DFT results

r2SCAN run on hydrogen-terminated silicon (110) surface (one H per topmost atom) after uptake of 3.2 HCl per square nanometer, recoil ejection of H from the surface, primary knock-on atom H, 0.97 Å deeper than the outermost atom, 1 H–Si bond to the slab, directed along the normal toward vacuum, 1.25 nm² cell, 0 K (remark: this method missed its lab check on differences between elements' cohesive energies) finished: frozen-atom removal energy (to take neutral H far away with every atom frozen) = 3.73 eV